Computed values

Formula & Symmetry & System & Method & Remark & Result \\
\hline
fluorinated monoclinic ZrO2(-111), with 18.0 F per nm² & - & ligand transfer F* + AlCl2(CH3) → Cl* + AlFCl(CH3), which hands Cl to a top Zr atom (originally bonded to 5 F and 3 O), 1.33 nm² cell & ωB97M-V//r2SCAN+rVV10 & not checked against measurements; the starting site has a lower form; the surface is metastable, as it has a lower form & E_ads of the reactant prior to reaction (more negative = stronger binding) -1.45 eV; ΔE_rxn (separated reactants → separated products) 0.16 eV; reaction energy before product desorption, relative to the separated reactants -1.46 eV; product desorption energy 1.62 eV \\
Mg at the coincidence boundary between Cu (111) and W (110) & - & interfacial solute density of one atom per 1.11 nm², 10:8 surface cells in coincidence at 5.3°, tungsten layer strained by -0.3% and -2.3% & DFT (r2SCAN) & this method missed its lab check; an idealized interface, with no sites tried inside the W; the conductor would break within itself first & ΔW_sep per solute atom (Rice-Wang), solute on the W fracture surface, negative for embrittlement -0.45 eV; ΔW_sep per unit area, solute staying with the W slab on separation -0.07 J/m2 \\
low-density amorphous InGaZnO4 (5.53 g/cm³) & - & Zn atom (bonded to 4 O; 3.26 Å from the defect) at an O vacancy (charge +2; the missing O was bonded to 1 In, 1 Ga and 2 Zn; nearest metals Zn at 1.5 Å, Ga at 2.3 Å, In at 2.4 Å, Ga at 3.2 Å and Zn at 3.3 Å) & LAK on r2SCAN geometries & such values missed their lab check; a learned potential made the glass; the sign means little, as η is near 1 & zinc-67 quadrupolar coupling C_Q 16.9 MHz \\
(101) face of α-cristobalite SiO2 carrying 4.9 NH2 per nm² & - & etch step (*O)3SiF + HCl(g) → (*O)2SiClF + *OH (HCl breaking the Si-O back bond), 1.63 nm² supercell & HSE06-D3(BJ)//r2SCAN+rVV10 with a CCSD(T) cluster correction & not checked against measurements; a proton is already shared or passed in the adsorbed state; the surface is metastable, as it has a lower form & E_ads = E(surface + reactant) − E(surface) − E(reactant) -0.53 eV \\
bare anatase TiO2(101) & - & etch step NF3(g) → F (on 1 Ti) + F (on 2 Ti) + NF (on 1 O), which frees NOF, with the surface's Ti-O and Ti-O parted (NF3 breaking its N-F bond), 1.16 nm² cell & r2SCAN+rVV10 & not checked against measurements & E_ads of the reactant prior to reaction (more negative = stronger binding) -0.44 eV; energy change from the separated reactants to the product -3.90 eV \\
glassy TiSi2O6 & - & one Ne atom, at one cell's bottleneck, in a ring of 3 Ti, 4 Si and 7 O atoms, centred 2.04 Å from the nearest atom of the undisturbed glass, closest contact Ne to O 2.32 Å, at the transition state & r2SCAN+rVV10 & a learned potential made the glass & maximum guest harmonic frequency in the frozen-host approximation 280 cm⁻¹; ω_harm of the guest (2nd highest mode, fixed host) 130 cm⁻¹ \\
gaseous Sc(iPr)Cl2 & - & name: dichloro(isopropyl)scandium & ωB97X-D3(BJ) & - & Hirshfeld charge on Sc 0.60 e; Hirshfeld partial charge of the i-Pr group -0.03 e; Hirshfeld partial charge on each chlorine atom -0.28 e \\
monoclinic HfO2 & P21/c, No. 14 & oxygen-site nitrogen complexed with hafnium-site lanthanum, charge -1, spin 1/2, on the O site with 4 Hf at a mean 2.20 Å, about C1 symmetry, nucleus: O with 2 Hf at 1.97 to 2.05 Å and 1 La at 2.23 Å, 4.45 Å from the atom with the most spin & hybrid DFT (HSE06) & this charge is never the stable one & ¹⁷O HFC principal value Aii (lowest in magnitude) -5.26 MHz; ¹⁷O A-tensor eigenvalue of intermediate magnitude -5.39 MHz; oxygen-17 hyperfine interaction tensor eigenvalue farthest from zero -14.2 MHz; A_iso^core(¹⁷O) 2.34 MHz \\
amorphous InGaZnO_x (In/Ga/Zn molar ratio 2/1/2) & - & O atom (bonded to 4 In; 3.75 Å from the defect) at an O vacancy (charge +2; the missing O was bonded to 1 In and 3 Zn; nearest metals Zn at 1.9 Å, Zn at 2.4 Å, Zn at 2.4 Å, In at 2.6 Å and Zn at 3.1 Å) & LAK on r2SCAN geometries & such values missed their lab check; a learned potential made the glass & ¹⁷O C_Q 3.83 MHz \\
free-standing (001) slab of polar orthorhombic (Pca21) Hf0.5Zr0.5O2 with 6 cation layers & - & c polar axis, Hf and Zr ordered in alternate planes, 1×2 lateral cell, 2 pairs of OH⁻ (positive face) and H⁺ (negative face), 2 Sc at Hf sites plus 1 O vacancy per 53 Å² cell, dopants in the surface cation layer of the negative face & LDA on r2SCAN+rVV10 geometries & not checked against measurements & solution energy of scandium for host + bixbyite Sc2O3 → Sc-doped host + monoclinic HfO2 -0.359 eV per Sc \\
amorphous GeS2 & - & one H2O molecule, at one cell's bottleneck, centred 1.6 Å from the nearest atom of the undisturbed glass, closest contact H to S 2.27 Å & transition-state theory on r2SCAN+rVV10 & not checked against measurements; a learned potential made the glass; a lower path may be missing; uncertain by an order of magnitude or more; a real film may be far more permeable & log10 of that cell's dilute-gas permeability in mol/(m s Pa) at 200 °C -15.8; log10 of that cell's dilute-gas permeability in mol/(m s Pa) at 400 °C -15.4 \\
Ni(111) (clean surface) & - & ordered monolayer of the alkyne C14H26 (R-C≡CH → RCC* + ½ H2, R = dodecyl) & BEEF-vdW on rev-vdW-DF2 geometries & not checked against measurements; a small difference, which magnifies errors & differential reaction energy per molecule from 3.85 to 4.81 molecules/nm² (negative = favorable) -1.1 eV; differential reaction energy per molecule from 4.81 to 5.50 molecules/nm² (negative = favorable) -1.8 eV \\
amorphous In-Ga oxide (In:Ga = 1:5) & - & O atom (bonded to 1 In and 2 Ga; 2.97 Å from the defect) at an O vacancy holding one H (charge -1; as H on metal; the missing O was bonded to 1 In and 2 Ga; nearest metals In at 1.9 Å, Ga at 2.0 Å, Ga at 2.8 Å, Ga at 3.5 Å and Ga at 3.6 Å) & HSE06 on r2SCAN geometries & such values missed their lab check; a learned potential made the glass; it may ionize in a larger cell; metals trap two of the electrons, and in HSE06 such forms are almost never as stable as charge +1 & ¹⁷O C_Q 4.81 MHz \\
α-Al2O3(0001) slab with a fluorinated surface holding 10.2 F per nm² & - & reaction Al* + 3 F* + CH3CN(g) → Al vacancy + AlF3(CH3CN)(g) at a top Al atom (originally bonded to 3 F and 3 O), 1.37 nm² supercell with the surface rebuilt & ωB97M-V//r2SCAN+rVV10 & not checked against measurements; the surface has many rebuilt forms, and lower ones may exist & energy change of the overall reaction per etched atom 3.26 eV \\
hexagonal Re & P63/mmc, No. 194 & chromium substitutional & PBEsol on r2SCAN geometries & not checked against measurements & heat of solution of Cr from bulk chromium 0.65 eV \\
cubic Si & Fd-3m, No. 227 & Be on Si's site at the Lomer edge dislocation, Burgers vector 1/2⟨110⟩, line along ⟨110⟩, glide plane (001), core structure: 5/7 ring, one defect per 15.4 Å of line & DFT (r2SCAN) & this method missed its lab check; the crystal between the cell's cores is strongly sheared & defect–dislocation binding energy at EF = EV + 0.21 eV, positive for attraction 0.70 eV; defect–dislocation binding energy at EF = EV + 0.54 eV, positive for attraction 0.62 eV \\
zircon-type HfSiO4 & - & hafnium-site bismuth, 0 charge state, electron spin 1/2, approximately tetragonal (D2d) center & r2SCAN on HSE06 geometries & - & summed spin population Σρ(Bi) 0.25 electrons; summed spin population Σρ(Hf) -0.01 electrons; summed spin population Σρ(O) 0.73 electrons; summed spin population Σρ(Si) 0.02 electrons \\
A-type La2O3 & - & hydrogen in an interstitial position complexed with lanthanum-site silicon, charge +1, spin 1/2, about C1 symmetry, nucleus: Si with 4 O at 1.64 to 1.67 Å, part of the defect, 4.07 Å from the atom with the most spin & r2SCAN on HSE06 geometries & this charge is never the stable one; probably depends on the cell's size; the isotropic part lacks core polarization & ²⁹Si isotropic hyperfine coupling constant -12.3 MHz; ²⁹Si anisotropic hyperfine parameter b (with A∥ = a + 2b) -0.29 MHz \\
Cu–ring bond cleavage in adsorbed Cu(cyclo[CCHCHCHCH]) on Cu(111), giving Cu* and cyclo[CCHCHCHCH]* & - & - & rev-vdW-DF2 & - & copper-carbon distance in the activated complex (bond being broken) 3.00 angstrom; magnitude of the imaginary frequency at the transition state in the rigid-slab approximation 27 cm⁻¹; Q_ads^TS (Bader, net) -0.56 e; zero-point energy correction to the forward activation energy -0.02 eV \\
fluorine interstitial near the heterointerface of an amorphous HfO2 film on amorphous InGaZn4O7 & - & 1.9 Å into the amorphous HfO2 from interface 1, bonded to 3 Hf at charge +1, bonded to 4 Hf at charge -1, Fermi level at the VBM of amorphous InGaZn4O7, against F2 molecules & DFT (r2SCAN) & one site in one model; includes a wider rearrangement of the stack; the defect moves or rebonds away from this site; not checked against measurements & formation energy of the +1 charge state -2.22 eV \\
W(CO)6 adsorbed on bare θ-TaN(0001), ending in Ta & - & coverage 1.12 per nm², intact & r2SCAN+rVV10 & the surface is metastable, as it has a lower form & net charge of the adsorbed species by Bader partitioning -5.60 e; ΔWF on adsorption 0.00 eV \\
tetragonal P4mm PbZr0.5Ti0.5O3(001) ferroelectric capacitor with Al(001) electrodes under short-circuit boundary conditions & - & 16 cation planes thick, ending in (Zr,Ti)O2 below and PbO above, ordered alloy, fcc Al strained to fit the film, abrupt single-domain model, polarized toward the top interface & r2SCAN+rVV10 & the same calculation in HSE06 missed its lab check; an electrode reconstructed; carriers spilled into the film in r2SCAN+rVV10, so barriers and fields reflect a pinned band edge, not the interface & φBn at the interface where P points from the electrode into the film -0.21 eV; Φn (P pointing toward the interface) 0.87 eV; Φp (P pointing away from the interface) 3.00 eV; p-type SBH (polarization into the interface) 1.93 eV \\
amorphous In-Zn oxide (In:Zn = 2:1) & - & O atom (bonded to 3 In and 1 Zn; 3.18 Å from the defect) at two interstitial H from a split H2 (charge 0; as one H on metal and a hydroxyl; the metals nearest to either H are Zn at 1.6 Å, Zn at 2.4 Å, In at 2.5 Å, Zn at 2.6 Å and In at 2.7 Å) & DFT (r2SCAN) & such values missed their lab check; a learned potential made the glass & ¹⁷O C_Q 2.84 MHz; asymmetry parameter of the nuclear quadrupole interaction 0.27 \\
Fe & Im-3m & Cl migration by the interstitial mechanism, ferromagnetic, under 1 bar of Cl2, as if the solution stayed dilute and no compound formed & r2SCAN + harmonic transition-state theory on rescaled RPBE geometries and vibrations & not checked against measurements; the small cell strains the interstitial, raising its energy; the small cell strains the saddle, raising its energy; this functional tends to overestimate metals' moments & common logarithm of the permeability coefficient in atoms per metre per second at 100 °C -39.5; common logarithm of the permeability coefficient in atoms per metre per second at 400 °C -14.2; common logarithm of the permeability coefficient in atoms per metre per second at 800 °C -2.3 \\
B at a subsurface interstitial site of the Si-terminated hexagonal-phase MoSi2(10-11) surface & - & 1.4 B/nm², most stable site at a depth of 2.15–4.3 Å & RPBE on rescaled rev-vdW-DF2 geometries & the same calculation in rev-vdW-DF2 missed its lab check on pure metals & absorption energy of B relative to BH3(g) − 3/2 H2(g) (negative = exothermic) 0.54 eV; energy relative to the adsorbed state B* 1.20 eV \\
amorphous In-Ga-Zn oxide (In:Ga:Zn = 1:3:6) & - & Zn atom (bonded to 4 O; 3.63 Å from the defect) at interstitial H (charge -1; as a hydroxyl; nearest metals Zn at 2.4 Å, Ga at 2.4 Å, Zn at 2.5 Å, Zn at 2.6 Å and Ga at 2.6 Å) & DFT (r2SCAN) & not checked against measurements; a learned potential made the glass; metals trap two of the electrons, and in HSE06 such forms are almost never as stable as charge +1; includes a lasting rearrangement of the glass; without the cell's charged background, about 0.2 eV higher per unit of positive charge; with the core hole its sign may differ & initial-state Zn 1s core-level binding energy shift relative to the Zn average in the defect-free film 0.02 eV; initial-state Zn 1s core-level shift (CLS) from the same atom's binding energy in the pristine structure -0.06 eV \\
GaN in the NaCl (B1) structure containing 16.7% zinc and 16.7% germanium on the metal sites & - & unstressed, disorder represented by a single Ga32Zn8Ge8N48 quasirandom cell & HSE06 on r2SCAN+rVV10 geometries & not checked against measurements & E_VBM − E_VBM(wurtzite), aligned at the anions -0.19 eV; E_CBM − E_CBM(wurtzite), aligned at the anions -0.96 eV \\
Cl_O in amorphous Ga-Zn oxide (Ga:Zn = 1:2) & - & - & HSE06 (relaxed in HSE06) & a learned potential made the glass; not checked against measurements & O vacancy filling energy standard deviation across sites (½Cl2 as the source, initial charge 0, final charge +1, Fermi energy at the CBM) 0.14 eV; O vacancy filling energy standard deviation across sites (½Cl2 as the source, initial charge +2, final charge +1, Fermi energy at the CBM) 0.38 eV \\
B interstitial impurity inside a free-standing octahedral (1T) SnS2 monolayer & - & - & dielectric-dependent range-separated hybrid r2SCAN & a further charge may be stable; a charge is only barely stable & stable charge state at midgap Fermi level 1 e; stable charge state, max. 2 e; stable charge state, min. -1 e \\
cubic ordered Mg0.125Zn0.875Se & F-43m, No. 216 & zinc-site phosphorus, ordered alloy, 24g site, CN = 4 (Se), mean bond 2.46 Å & G0W0@r2SCAN + r2SCAN relaxation energies & the host's gap may be too narrow; not converged with the cell's size; not checked against measurements & transition level ε(+/0) measured from the VBM 1.92 eV; transition level ε(0/−) measured from the VBM 2.19 eV \\
cubic ZrN & Fm-3m, No. 225 & zirconium-site bismuth & optB86b-vdW on r2SCAN geometries & not checked against measurements & Bi impurity formation energy, referenced to bulk Bi and bulk Zr 7.35 eV \\
a-Si3N4 surface model with NH2 and NH terminations (areal densities of 4.3 and 4.3 nm⁻², respectively) & - & band of the bend of NH bonded to Hf and Si (mixed with the Si-N stretch of NH bonded to Hf and Si; Hf-N stretch of NH bonded to Hf and Si; one mode per cell) at the reacting site after the step N-H* + HfCl4 → N-HfCl3* + HCl, 1.2 nm² supercell & r2SCAN+rVV10 & such values missed their lab check in r2SCAN+rVV10; one small patch, and a learned potential made the glass; the product may have lower forms & harm. freq. 940 cm⁻¹ \\